Si dangling bond (backed by two N and one O) with P in place of the Si near the interface of SiO2 on Si3N4, 0.7 Å into the amorphous Si3N4 from interface 2
functional: HISS
remark: one site in one model; not checked against measurements
passivation reaction energy (negative if exothermic) exchanging atoms with black P and Si (Fermi level at mid-gap of amorphous Si3N4): 0.32 eV

(001) silicon with a Si4O5N2 overlayer, Si dangling bond (backed by three Si, a model of the Pb1 centre) with P in place of the Si near the interface, 1.1 Å into the Si from interface 2
functional: HSE06
remark: one site in one model; not checked against measurements
passivation reaction energy (negative if exothermic) exchanging atoms with black P and Si (Fermi level at mid-gap of Si): -1.53 eV

Si dangling bond (backed by two Si and one Ge) with P in place of the Si near the interface of HfO2/SiO2 on Si0.75Ge0.25(001) strained to Si, 0.5 Å into the Si0.75Ge0.25 from interface 1, the upper (001) face of Si0.75Ge0.25 against SiO2
functional: HSE06
remark: one site in one model; not checked against measurements
passivation reaction energy (negative if exothermic) exchanging atoms with black P and Si (Fermi level at mid-gap of Si0.75Ge0.25): -1.26 eV

(001) silicon with a SiO2 overlayer, Si dangling bond (backed by three Si, a model of the Pb1 centre) with P in place of the Si near the interface, 0.7 Å into the Si from interface 2
functional: HSE06
remark: one site in one model; not checked against measurements
passivation reaction energy (negative if exothermic) exchanging atoms with black P and Si (Fermi level at mid-gap of Si): -1.47 eV

a Si dangling bond (backed by one Ge, one O and one Si) with P in place of the Si near the interface of HfO2/SiO2 on Si0.5Ge0.5(001) strained to Si, 0.6 Å into the Si0.5Ge0.5 from interface 1, the upper (001) face of Si0.5Ge0.5 against SiO2
functional: r2SCAN
remark: one site in one model; not checked against measurements
passivation reaction energy (negative if exothermic) exchanging atoms with black P and Si (Fermi level at mid-gap of Si0.5Ge0.5): -0.20 eV

Si dangling bond (backed by two Si and one O) with P in place of the Si near the interface of HfO2 on Si(001), 0.5 Å into the Si from interface 1, the upper (001) face of Si against HfO2
functional: r2SCAN
remark: one site in one model; not checked against measurements
passivation reaction energy (negative if exothermic) exchanging atoms with black P and Si (Fermi level at mid-gap of Si): -0.21 eV

Si dangling bond (backed by two O and one Si) with P in place of the Si near the interface of SiO2 on Si0.75Ge0.25(110) strained to Si, 1.4 Å into the amorphous SiO2 from interface 1
functional: HSE06
remark: one site in one model; not checked against measurements
passivation reaction energy (negative if exothermic) exchanging atoms with black P and Si (Fermi level at mid-gap of Si0.75Ge0.25): 0.49 eV

Si dangling bond (backed by two Si and one O) with P in place of the Si near the interface of La-doped HfO2/SiO2 on Si(001), 0.4 Å into the Si from interface 4, the lower (001) face of Si against SiO2
functional: HSE06
remark: one site in one model; not checked against measurements
passivation reaction energy (negative if exothermic) exchanging atoms with black P and Si (Fermi level at mid-gap of Si): -0.29 eV